Task: estimate the rVV10 result for ScMo2In4 (space group I4/mmm) (remark: doubtful: it includes the strain energy of another functional's geometry).
Answer: formation energy per atom 0.16 eV/atom

Q: What does GGA-PBEsol give for La2Ir2Cu (space group Immm)?
A: The softest optical mode frequency at q = 0 (negative if unstable) is 72.02 cm-1.

Task: estimate the PBEsol+DMFT result for the MnPt3(0001) surface (space group P63/mmc) (4.5-Å-thick slab).
Answer: largest local d moment surviving at long times in the paramagnet 4.160 μ_B and maximum short-time (τ = 0) d-shell moment 4.235 μ_B

Task: estimate the MACE-MPA-0 (machine-learned potential) result for a Cd substitutional on Ga in Li8Rh4AlGa3 (space group P-43m) (substituted fraction x = 1/6).
Answer: ΔE_sub 1.01 eV

Q: What does r²SCAN give for V3Mn2Al2 (space group R-3m) (remark: doubtful)?
A: The formation energy per atom is -0.27 eV/atom.

Q: What does HSE give for Cu4Cd2SiGeSe4Te4 (space group P1)?
A: The mixing enthalpy with respect to C2 Cu2CdSiSe2Te2 and C2 Cu2CdGeSe2Te2 is 0.712 meV atom⁻¹.

Q: What does r²SCAN give for the (110) surface of PtNiSb4 (space group P2/m) (12.6 Å film)?
A: The E_surf is 0.67 J/m².

Task: estimate the r²SCAN result for the Ti2RuRh(110) surface (space group Fm-3m) (4.3-Å-thick slab).
Answer: WF 4.25 eV

Q: What does GGA-PBEsol give for the Ca3Mg2Ag(110) surface (space group P4/mmm) (5.2-Å-thick slab)?
A: The WF is 2.86 eV.

Q: What does r²SCAN give for the Ta2WAl(110) surface (space group P4/mmm) (9.4-Å-thick slab)?
A: The mean nearest-neighbour distance is 2.705 angstrom, the distance between the top and bottom atomic planes of the slab is 7.837 angstrom and the shortest interatomic contact is 2.659 angstrom.

Task: estimate the r²SCAN result for a neutral Hf-site vacancy in orthorhombic calcium hafnate (supercell size: 40 atoms).
Answer: total spin moment ms of the cell 4 μ_B and largest local magnetic moment (spin contribution) 0.715 μ_B

Q: What does r²SCAN give for a neutral B-site vacancy (next to 2 N) in B4N3P (space group Amm2) (supercell size: 64 atoms) (remark: doubtful: the result may have an error that comes from the set-up or the analysis)?
A: The avg. 1NN radial relaxation around the defect (+ outward, − inward) is 0.159 angstrom.

Task: estimate the r²SCAN result for the In2NAs(110) surface (space group Pmc21) (10.1-Å-thick slab).
Answer: E_surf 0.56 J/m²

Q: What does r2SCAN+D3(BJ) give for the Au7Cu2(10-10) surface (space group P-62m) (20.0-Å-thick slab)?
A: The E_surf is 1.54 J/m².

Q: What does HSE give for an Ag substitutional on Sn in chalcopyrite cadmium tin arsenide (substituted fraction x = 1/8)?
A: The calculated ε(lowest unoccupied) − ε(highest occupied) is 0.000 eV.

Q: What does PET-OMAD-S (machine-learned potential) give for CuGa2PS2 (space group I-4m2)?
A: The bulk modulus B0 is 81 GPa.

Q: What does HSE give for a neutral N interstitial in HfTa5C5 (space group C2/m) (supercell size: 33 atoms)?
A: The electronic density of states near the Fermi level (within about 0.4 eV) is 0.250 states/eV per atom.

Q: What does r²SCAN give for Na3WO3F3 (space group R3)?
A: The me* is 2.79 m_0.

Task: estimate the LDA result for a Ta substitutional on Ti in Ti2Ru (space group I4/mmm) (substituted fraction x = 1/18).
Answer: electronic density of states near the Fermi level (within about 0.4 eV) 0.949 states/eV per atom

Task: estimate the LDA result for the (10-10) surface of ZrTiSn (space group P-62m) (19.3 Å film) (remark: doubtful: it includes the strain energy of another functional's geometry).
Answer: E_surf 2.24 J/m²

Task: estimate the r²SCAN result for the (001) surface of CoSeS (space group P213) (5.6 Å film).
Answer: magnetization M 0.33 Bohr magnetons per atom

Task: estimate the HSE result for the (110) surface of HfIrCoAl (space group F-43m) (4.3 Å film) (remark: doubtful).
Answer: WF 3.97 eV

Task: estimate the r²SCAN result for Zr3O2 (space group R-3c).
Answer: volume per atom 14.4 Å³ per atom

Q: What does r²SCAN give for the In2SeS(100) surface (space group P2/m) (9.3-Å-thick slab) (remark: doubtful: it includes the strain energy of another functional's geometry)?
A: The E_surf is 0.49 J/m².